First-principles data

AlAsS2Se2 (space group P-4), +1% uniaxial strain along [110] by HSE06@PBE → theoretical band gap 2.0 eV